DFT results

[r²SCAN] (110)-oriented orthorhombic V₂Mn₅Co₂Al₃ surface (Immm): specific surface energy = 2.19 J/m2
[r2SCAN+rVV10] (210)-oriented orthorhombic ZnIn₂SnN₄ surface (Pmn2₁): specific surface energy = 1.69 J/m2
[r²SCAN] (001)-oriented tetragonal NaCu₂Ga₈ surface (I4/mmm): specific surface energy = 0.76 J/m2
[r2SCAN+rVV10] (012)-oriented orthorhombic Pa₃C surface (Immm): specific surface energy = 1.81 J/m2
[r2SCAN+rVV10] (100)-oriented cubic ordered Mg₀.₂₅Cd₀.₇₅Te surface (P4̄3m): specific surface energy = 0.45 J/m2
[r2SCAN+rVV10] (110)-oriented tetragonal Cs₂SnCl₄ surface (I4/mmm): specific surface energy = 0.11 J/m2
[PBEsol] (101̄2)-oriented hexagonal YBeSi surface (P6₃/mmc): specific surface energy = 1.87 J/m2
[r²SCAN] (110)-oriented famatinite Ga₀.₇₅Al₀.₂₅As surface: specific surface energy = 0.75 J/m2
[r²SCAN] (110)-oriented cubic Pd₃CuIn₄ surface (Im3̄m): specific surface energy = 0.80 J/m2
[r²SCAN] (311)-oriented cubic ScCo₂In surface (Fm3̄m): specific surface energy = 1.70 J/m2
[PBEsol] (101̄3)-oriented trigonal ScZr₂N₃ surface (P3̄m1): specific surface energy = 2.01 J/m2
[r2SCAN+rVV10] In5AsP4 (Cmc21), (530) surface: specific surface energy = 0.74 J/m2